1. 4H-SiC channel with an amorphous Al$_{0.7}$Zr$_{0.3}$O$_{1.65}$ dielectric: r2SCAN with hybrid band edges (remark: a learned potential made the glass; this method failed a lab check: barrier for electrons) electron barrier height 1.207 eV
2. Au(111) on ZrSiO$_{4}$(101): r2SCAN+rVV10 with HSE06 band edges E$_{c}$ − E$_{F}$ at the interface 3.74 eV
3. orthorhombic LaYO$_{3}$(110)/rhombohedral Ba$_{3}$Nb$_{2}$O$_{8}$(0001) interface: r2SCAN+rVV10 with HSE06 band edges band offset VBM(film) − VBM(substrate) 1.76 eV, band offset CBM(film) − CBM(substrate) 1.93 eV
4. orthorhombic GaO$_{2}$H(100)/monoclinic YTaO$_{4}$(010) interface: r2SCAN+rVV10 with HSE06 band edges band offset VBM(film) − VBM(substrate) -0.83 eV, band offset CBM(film) − CBM(substrate) -0.94 eV
5. a-SiO$_{2}$/largely crystalline HfO$_{2}$ stack with a dipole layer of 75% Tb/25% Mg oxide: r2SCAN (remark: a learned potential made the glass) threshold-voltage change (ΔV$_{TH}$) -0.389 V, thickness increment Δt 2.317 Å, formation energy E$_{f}$ per cation (crystalline oxide reference) -0.027 eV
6. stannite Cu$_{2}$CdGeTe$_{4}$(110) on a SiO$_{2}$(100) [I-42d] substrate: r2SCAN+rVV10 minimum interfacial distance 1.86 Å
7. tetragonal ZnGeP$_{2}$(110) on a tetragonal CuGaS$_{2}$(110) substrate: r2SCAN+rVV10 work of separation W$_{sep}$ 1.71 J/m2, minimum distance across the interface 2.22 Å, interface dipole -0.02 eV
8. SnS on WSTe: r2SCAN+rVV10 with HSE06 band edges band offset CBM(top layer) − CBM(bottom layer) 0.062 eV
9. tetragonal TaO$_{2}$(110)/tetragonal SrAu$_{2}$O$_{4}$(112): r2SCAN+rVV10 with HSE06 band edges (remark: this method failed a lab check: a barrier's change between two metals on one substrate) E$_{c}$ − E$_{F}$ at the interface 1.61 eV, E$_{F}$ − E$_{v}$ at the interface 1.52 eV
10. C2/m TaSb2(10-1) on Fm-3m Rb2S(111): r2SCAN+rVV10 (remark: this method failed a lab check: work of separation) ideal work of separation 0.38 J/m2
11. WSeS on MoSSe: r2SCAN+rVV10 with HSE06 band edges (remark: this method failed a lab check: barrier for holes) band offset VBM(bottom layer) − VBM(top layer) 0.296 eV
12. orthorhombic BaAg$_{2}$(011) on a tetragonal MgF$_{2}$(100) substrate: r2SCAN+rVV10 (remark: this method failed a lab check: work of separation) ideal work of separation 0.49 J/m2
13. Ag(111) on Sr2TiO4(001) (K2NiF4 structure): r2SCAN+rVV10 with HSE06 band edges E$_{c}$ − E$_{F}$ at the interface 1.35 eV
14. Ru$_{2}$P/4H-SiC(0001) Schottky junction: r2SCAN interfacial energy per unit area (γ$_{int}$) 1.22 J/m2
15. cubic Si(110) on an orthorhombic LiB$_{3}$O$_{5}$(100) substrate: r2SCAN+rVV10 ideal work of separation 1.47 J/m2, minimum interfacial distance 1.71 Å, interface dipole 1.77 eV
16. Ca(001) on baddeleyite-type HfO$_{2}$(001): r2SCAN+rVV10 with HSE06 band edges E$_{c}$ − E$_{F}$ at the interface 0.96 eV
17. GaN channel with an amorphous Si$_{0.9}$Ba$_{0.1}$O$_{1.9}$ dielectric: r2SCAN with hybrid band edges (remark: a learned potential made the glass; this method failed a lab check: barrier for electrons) electron barrier height 3.676 eV
18. cubic ZnSe(100) on a tetragonal ZnGeAs$_{2}$(100) substrate, coincidence cell 2: r2SCAN+rVV10 minimum distance across the interface 2.38 Å
19. R-3c AlF3(10-11) on P63/mmc MoSe2(0001): r2SCAN+rVV10 with HSE06 band edges band offset VBM(film) − VBM(substrate) -8.43 eV, band offset CBM(film) − CBM(substrate) 0.91 eV
20. crystalline Ni$_{3}$W gate on amorphous Al$_{2}$O$_{3}$, with 4.5 O/nm² at the interface: r2SCAN (remark: a learned potential made the glass) work function of the metal surface exposed by separating the interface 5.578 eV, rigid work of separation 2.083 J/m2
21. amorphous SiO2/largely crystalline HfO2 with an oxide layer of 75% Ta and 25% Pr: r2SCAN with HSE06's opening (remark: a learned potential made the glass; 4f levels left out) computed slab energy gap (E$_{c}$ − E$_{v}$) 4.821 eV
22. TiN(001) on Si$_{2}$N$_{2}$O(110): r2SCAN+rVV10 with HSE06 band edges E$_{c}$ − E$_{F}$ at the interface 3.96 eV
23. PdSn$_{4}$/6H-SiC(000-1) Schottky junction: r2SCAN interfacial energy per unit area (γ$_{int}$) 1.43 J/m2
24. cubic ScPd$_{3}$(110)/hexagonal K$_{3}$Sb(10-10): r2SCAN+rVV10 with HSE06 band edges (remark: this method failed a lab check: a barrier's change between two metals on one substrate) E$_{c}$ − E$_{F}$ at the interface 0.05 eV, E$_{F}$ − E$_{v}$ at the interface 0.82 eV
25. amorphous Tm0.9Hf0.1O1.55 on 4H-SiC: r2SCAN with hybrid band edges (remark: a learned potential made the glass; 4f levels left out) hole barrier height 2.547 eV
26. TiN(001) on CdF$_{2}$(110): r2SCAN+rVV10 interfacial distance 1.96 Å
27. Fm-3m Al(100) on I-42m Cu2CdSnTe4(001): r2SCAN+rVV10 (remark: this method failed a lab check: work of separation) ideal work of separation 0.90 J/m2
28. Hf$_{5}$Si$_{3}$/Si(110) Schottky junction, with Li segregation: r2SCAN interfacial energy per unit area (γ$_{int}$) 0.76 J/m2
29. WS2 on Sb2Te2Se: HSE06 with r2SCAN's spin-orbit shift computed bandgap of the bottom layer 0.762 eV, computed bandgap of the top layer 2.044 eV
30. orthorhombic Si$_{2}$N$_{2}$O(110) on a cubic HfN(100) substrate: r2SCAN+rVV10 (remark: this method missed its lab check) normal component of the film's electronic dielectric tensor 3.20
31. orthorhombic CaZrO$_{3}$(010) on a fcc Cu(100) substrate: r2SCAN+rVV10 (remark: it rests on a soft mode; this method missed its lab check) out-of-plane static ε$_{r}$ of the film 47.1
32. Zr(0001) on Ti-ended TiB2(0001) (aluminium diboride structure): r2SCAN+rVV10 ideal work of separation 4.23 J/m2, W$_{adh}$ (upper limit 2 × metal surface energy) 3.90 J/m2, Young contact angle θ$_{Y}$ 0 deg, interfacial distance 2.60 Å